Calculated properties

formula; symmetry; system; theory; remark; result
a-InGaZnO (In:Ga:Zn = 3:1:1); -; "O atom (neighbours Zn at 2.05 Å (which has 4 O), Zn at 2.08 Å (4 O), In at 2.10 Å (5 O), In at 2.16 Å (4 O); 2.46 Å from the defect) at an O vacancy (charge +2; the missing O was bonded to 3 In and 1 Zn; nearest metals In at 2.5 Å, In at 2.6 Å, Zn at 2.7 Å, In at 2.9 Å and In at 3.4 Å), 1 eV smearing, energy calibration from the experimental ZnO peak position"; r²SCAN with a full core hole; "not checked against measurements; a learned potential made the glass"; "peak cross-section of the O K-edge absorption (1st of 3 peaks) 1.18 Mb; peak cross-section of the O K-edge absorption (2nd of 3 peaks) 0.78 Mb; peak cross-section of the O K-edge absorption (3rd of 3 peaks) 0.57 Mb"
hydroxylated α-cristobalite SiO2(101) (single silanols, 4.9 OH/nm²); -; band of the Mo-O stretch of O bonded to Mo (one mode per cell) at the reacting site after the step O-MoOCl3* + NH3 → O-MoOCl2(NH2)* + HCl (earlier: MoOCl4 binds at O-H and loses Cl as HCl), cell area 1.6 nm²; PBEsol; the product may have lower forms; mean length of the stretching bonds 1.657 Å
transition state (TS) of the gas-phase silylation Ti(CH3CH(CH3)O)4 + Si2H6 → Ti(CH3CH(CH3)O)3(SiH3) + SiH3OCH(CH3)2; -; on the singlet surface; ωB97X-D3(BJ); -; "magnitude of the imaginary frequency 237 cm-1; Ti-Si distance (additional bond between the two reactants) 2.73 Å; Ti-Si Mayer bond order (additional bond between the two reactants) 0.28; total Hirshfeld charge on the first reactant's atoms 0.11 e"
glassy La2Si2O7; -; one N2 molecule; transition-state theory on rev-vdW-DF2 on r²SCAN+rVV10 geometries; "not checked against measurements; a learned potential made the glass; uncertain by an order of magnitude or more; a real film may be far more permeable; in some cells a lower path may be missing, or what the saddle joins is unconfirmed, or the top is approximate, as no saddle converged, or the barrier is only a lower bound for its path, or one of the path's saddles is unconfirmed, so the barrier may be too low"; "log10 of the permeability in mol/(m s Pa) (dilute gas, 25 °C, median over 5 cells) -55.9; log10 of the permeability in mol/(m s Pa) (dilute gas, 200 °C, median over 5 cells) -41.0; log10 of the permeability in mol/(m s Pa) (dilute gas, 400 °C, median over 5 cells) -33.5; log10 of the permeability in mol/(m s Pa) (dilute gas, 900 °C, median over 5 cells) -25.7"
the aqueous cleavage of the B-N bond of B(NH2)2-NHB(NH2)2 (a cluster model of boron nitride) by HF with H3O⁺; -; 3 further explicit waters, etchant at 1 mol/L, its parts already together, associative path; ωB97M-V/C-PCM//B3LYP-D4; this method missed its lab check; "Gibbs energy of the reactant complex relative to the separated reactants (25 °C) -44.5 kJ/mol; Gibbs energy of the first transition state relative to the separated reactants (B-F forms, 25 °C) -15.1 kJ/mol; Gibbs energy of the first intermediate relative to the separated reactants (adduct, 25 °C) -81.1 kJ/mol; Gibbs energy of the second transition state relative to the separated reactants (H transfer, 25 °C) -71.2 kJ/mol; Gibbs energy of the second intermediate relative to the separated reactants (adduct, 25 °C) -115.6 kJ/mol; Gibbs energy of the third intermediate relative to the separated reactants (adduct, 25 °C) -58.0 kJ/mol"
zinc-blende GaP; -; P antisite on the Ga site (P(Ga)), μ_tot(q = +2) = 0 μB, μ_tot(q = +1) = 1 μB; HSE06; -; "mass-weighted displacement ΔQ between the charge states (+2/+1) 2.74 amu^½ Å; largest displacement of an atom between the charge states (+2/+1) 0.26 Å"
hexagonal La2O3; P-3m1; Ge–F complex (Ge(La)–F(O)), charge -1, spin 1/2, on the O site with 4 La at a mean 2.39 Å, about C1 symmetry, nucleus: F with 3 La at 2.45 to 2.50 Å and 2 O at 2.79 to 2.80 Å, part of the defect, 3.21 Å from the atom with the most spin; HSE06; "this charge is never the stable one; in a test radical the isotropic part was over 25% off the all-electron value"; "principal ¹⁹F hyperfine value (smallest in size) 10.0 MHz; principal ¹⁹F hyperfine value (middle in size) 10.5 MHz; principal ¹⁹F hyperfine value (largest in size) 21.8 MHz; core-polarization part of the isotropic ¹⁹F hyperfine coupling -1.57 MHz"
a parallel bilayer of GaSe-type InS in AbbA BccB stacking; -; sites lettered from the bottom, anions in capitals; LDA; not checked against measurements; "interlayer spacing between the facing atomic planes 2.800 Å; electrostatic potential step (vacuum above minus below) 5.7 mV; interlayer shear mode of rigid layers 16.5 cm-1; interlayer breathing mode of rigid layers 27.6 cm-1; mean electrostatic potential at the upper layer's atoms minus the lower's 4.9 mV"
S-decorated V_N near the interface between Si3N4 and the polar GaN surfaces; -; Ga-face GaN(0001)/Si3N4, interface no. 1, 1.4 Å on the GaN side; r2SCAN; "one site in one model; not checked against measurements"; "passivation reaction energy (negative if exothermic) exchanging atoms with orthorhombic S8 (Fermi level at mid-gap of GaN) -1.82 eV; passivation reaction energy (negative if exothermic) from H2S, releasing H2 (Fermi level at mid-gap of GaN) -1.54 eV"
reaction Ru(Me-amd)2(CO)2(g) + 10/3 O3(g) → Ru(s) + 6 CO2(g) + 4 HCN(g) + 7 H2(g); -; Me-amd: N,N'-dimethylacetamidinate; ωB97M(2) with measured sublimation enthalpies; the same calculation in ωB97M-V missed its lab check; reaction enthalpy at 298 K -21.56 eV
amorphous In-Ga mixed oxide with a molar In-to-Ga ratio of 1:1; -; O atom (bonded to 1 In and 3 Ga at 1.91 to 2.45 Å), no defects, quench #7; r2SCAN; "such values missed their lab check; a learned potential made the glass"; "quadrupole coupling C_Q of ¹⁷O -3.46 MHz; field-gradient asymmetry η 0.88"
Ti2CN; I41/amd; substitutional Ge on the Ti site (Ge(Ti)), ordered alloy; r2SCAN; -; "Bader charge of Ge 1.71 e; magnetic moment of Ge 0 μB; relaxation volume 0.9 Å³; shortest Ge-C distance 2.05 Å; shortest Ge-N distance 2.13 Å"
O vacancy with extra S near the Si(001)/SiO2 interface, model 2; -; 0.8 Å deep in Si, measured from interface 1; HSE06; one site in one model; "net spin moment (charge state 0) 0.00 μB; length of the S atom's shortest bond, to Si (charge state 0) 2.145 Å; intrinsic atomic orbital (IAO) charge of the S atom (charge state 0) -0.39 e"
amorphous Ga-Zn mixed oxide with a molar Ga-to-Zn ratio of 1:1; -; "Zn atom (bonded to 4 O; 3.76 Å from the defect) at an O vacancy (charge +2; the missing O was bonded to 1 Ga and 2 Zn; nearest metals Zn at 1.9 Å, Ga at 2.4 Å, Zn at 2.4 Å, Ga at 2.7 Å and Zn at 2.8 Å)"; LAK on r²SCAN geometries; "such values missed their lab check; a learned potential made the glass; the sign means little, as η is near 1"; quadrupole coupling C_Q of ⁶⁷Zn -20.7 MHz
diamond-cubic Ge; Fd-3m; B on Ge's site next to S on Ge's site, at the measured lattice, charge 0, spin 1/2, about Cs symmetry, nucleus: S with 1 B at 2.01 Å and 2 Ge at 2.46 Å, part of the defect, 2.96 Å from the atom with the most spin; PBEsol on HSE06 geometries; -; "quadrupole coupling eQVzz/h of ³³S 15.0 MHz; net spin on the atom (in its Voronoi cell) 0.083 electrons"
sapphire (Al2O3); -; substitutional Cd on the Al site (Cd(Al)), charge state +1, total spin 1, approximate point group C3; HSE06; "such values missed their lab check; not corrected for spin contamination; values under 150 MHz may be the supercell's"; "zero-field splitting D (spin-spin part only) 5 MHz; size of the zero-field splitting E (spin-spin part only) 0.00 MHz"
a-InGaZnO (In:Ga:Zn = 2:1:1); -; "O atom (bonded to 2 In and 1 Zn; to 2 In and 2 Zn without the defect; 3.57 Å from the defect) at an O vacancy with one H 2.6 Å away (charge -1; as H on metal; the missing O was bonded to 2 In and 2 Zn; the metals nearest to the vacant site are Zn at 1.6 Å, In at 1.9 Å, In at 2.1 Å, Zn at 2.5 Å and Zn at 3.5 Å)"; r2SCAN; "such values missed their lab check; a learned potential made the glass; metals trap two of the electrons, and in HSE06 such forms are almost never as stable as charge +1; the sign means little, as η is near 1"; "quadrupole coupling C_Q of ¹⁷O -5.35 MHz; field-gradient asymmetry η 0.91"
Hf(HCl)(NH2)Cl adsorbed on Hf/N-terminated HfN(100); -; -; r²SCAN+rVV10//rev-vdW-DF2; "the same calculation in rev-vdW-DF2 missed its lab check; some starts fell apart, so it may be short-lived"; formation energy (against Hf(s), HCl(g), NH3(g) and H2(g)) -4.22 eV
monoclinic HfO2; P21/c; substitutional As on the Hf site (As(Hf)), charge state -1; r²SCAN + T-matrix; "not checked against measurements; the defect's scattering is probably a little low; a charged defect's resonance can depend on the cell's size; the host's anharmonic force constants fit less well than usual"; lowest resonant phonon-scattering frequency (sharp or broad, from the scattering phase shifts) 8.0 THz
thermal ALD of Co on the Co(0001) surface from alternating pulses of CoH(PF3)4 and 1,3-cyclohexadiene (CHD); -; doses: 10 Pa for 2 s then 100 Pa for 10 s, with 5 s purges, chd: 1,3-cyclohexadiene; a mean-field microkinetic model on r²SCAN+rVV10//rev-vdW-DF2 (worse than guessing on published processes); "this model missed its lab check; no growth of Co, with solid Co2P favoured; that may be false, as this functional puts deposition too far uphill; not yet steady; a gap in growth may be false, as a full layer can jam in the model"; net Co growth per cycle (200 °C) 0.10 atoms/nm²
ordered Hf0.5Zr0.5O2; Pc; W–Sc complex (W(Hf)–Sc(Hf)), ordered phase of the alloy, minimum-energy defect configuration at each q; DD-r²SCAN; "the supercell may bias an open shell's anisotropy; not checked against measurements"; "lowest principal value of the elastic dipole (positive if it expands the crystal) (charge -1, Fermi level at the valence band top) -4.8 eV; middle principal value of the elastic dipole (positive if it expands the crystal) (charge -1, Fermi level at the valence band top) -1.0 eV; highest principal value of the elastic dipole (positive if it expands the crystal) (charge -1, Fermi level at the valence band top) -0.1 eV"
Ag3Sn; Pmmn; D0ₐ-type (b < c < a), uniaxial tensile stress along [001]; r2SCAN; -; "true tensile stress (at 13.8% tensile strain) 4.66 GPa; true tensile stress (at 15% tensile strain) 4.67 GPa"
a Ge vacancy near the interface of GeO2 on Ge(001); -; 8.4 Å into the Ge from interface 2, at a site bonded to 4 Ge; r2SCAN; "one site in one model; not converged with the cell's size; the same calculation in HSE06 missed its lab check"; "effective correlation energy U (charge 0) 0.32 eV; effective correlation energy U (charge -1) 0.14 eV; effective correlation energy U (charge -2) 0.48 eV; effective correlation energy U (charge -3) 0.24 eV"
Ag at the coincidence interface of Rh(111) with Al-terminated α-Al2O3(0001); -; one solute atom per 0.75 nm², matched at 3:1 surface cells, rotated by 30°, Al2O3 strained by -2.2% and -2.2%; r2SCAN; "this method missed its lab check; an idealized interface, with no sites tried inside the Al2O3; the cell's two interfaces act on each other across the thin layer; the host has moments that may be an artifact"; "Rice-Wang change in the work of separation per solute atom (negative if embrittling) (solute on the Rh fracture surface) -0.72 eV; change in the work of separation per area (solute on the Rh fracture surface) -0.15 J/m²"